{"formula": "MgGaSbSe", "sg": "Pmn2₁, No. 31", "case": "donors: 5, acceptors: 5, bias: 0.3", "xc": "Kwant, on bands from HSE06 with spin-orbit coupling", "reverse tunneling current at VR = 0.3 V [log₁₀ of A/cm²]": 4.2, "zero-bias tunneling resistance [log₁₀ of Ω cm²]": -3.5, "peak forward tunneling current density [log₁₀ of A/cm²]": 1.6}
{"formula": "CdAlSbSe", "sg": "Pmn2₁, No. 31", "case": "donors: 5, acceptors: 5, bias: 0.3", "xc": "Kwant, on bands from HSE06 with spin-orbit coupling", "reverse tunneling current at VR = 0.3 V [log₁₀ of A/cm²]": 4.7, "zero-bias tunneling resistance [log₁₀ of Ω cm²]": -4.6, "peak forward tunneling current density [log₁₀ of A/cm²]": 3.1}
{"formula": "Mg₂InSbSe₂", "sg": "Imm2, No. 44", "case": "donors: 5, acceptors: 5, bias: 0.3", "xc": "Kwant, on bands from HSE06 with spin-orbit coupling", "reverse tunneling current at VR = 0.3 V [log₁₀ of A/cm²]": 3.6, "zero-bias tunneling resistance [log₁₀ of Ω cm²]": -2.8, "peak forward tunneling current density [log₁₀ of A/cm²]": 0.9}
{"formula": "MgIn₂SnN₄", "sg": "Pmn2₁, No. 31", "case": "donors: 5, acceptors: 5, bias: 0.3", "xc": "Kwant, on bands from HSE06 with spin-orbit coupling", "reverse tunneling current at VR = 0.3 V [log₁₀ of A/cm²]": 3.6, "zero-bias tunneling resistance [log₁₀ of Ω cm²]": -2.8, "peak forward tunneling current density [log₁₀ of A/cm²]": 1}